DFT results

When an Ag_Cd center in orthorhombic Cd₂GeAs₄ in Pnma (1/8 substitution) is calculated with hybrid DFT (HSE06), the calculated largest eigenvalue gap in the neighborhood of the Fermi level is 0.425 eV and the calculated gap between the highest occupied and lowest unoccupied levels is 0.000 eV. We ran r2SCAN+D4 on FrCuO2 in Cmcm (remark: doubtful) and found that its electron effective mass is 1.75 m_e. When Pt substituting for Pd (11-fold site) in BaPd4B in Pnma (1 in 16) is calculated with MS-B86bl (remark: doubtful: it includes the strain energy of another functional's geometry), the substitution energy E_sub is -0.13 eV. When B2 RuTi in Pm-3m is calculated with DFT-PBEsol, the electronic density of states near the Fermi level (within about 0.4 eV) is 0.292 states/eV per atom. When monoclinic TiZrHfTe₄Se₂ in Cm is calculated with rev-vdW-DF2, the formation enthalpy is -0.96 eV atom⁻¹. We ran MS2 on cubic PbCoNb in F-43m and found that its mean atomic volume is 17.9 Å³/atom. We ran r2SCAN+rVV10 on the (110) face of wolframite-type MoMgO₄ (3.6 Å thick) and found that its surface energy per unit area is 0.82 J/m2. We ran DFT (LDA) on the (100) face of monoclinic Pt₂IrMo₃ in P2/m (9.7 Å thick) and found that its electronic density of states near the Fermi level (within about 0.2 eV) is 0.832 states/eV per atom. When the (11-20) face of layered RhLiO₂ (7.6 Å thick) is calculated with hybrid DFT (HSE06), the electron affinity is 4.04 eV. When monoclinic Sn₂CaGe₂O₉ in C2 is calculated with DFT-PBEsol, the electron effective mass is 0.32 m_e. When the (100) face of tetragonal Sn₄PSe₃ in I4/mmm (8.7 Å thick) is calculated with DFT-PBEsol, the electronic density of states near the Fermi level (within about 0.2 eV) is 0.481 states/eV per atom. We ran vdW-DF3-opt1 on orthorhombic ZnHf₂C in Cmcm and found that its calculated E_gap is 0.00 eV.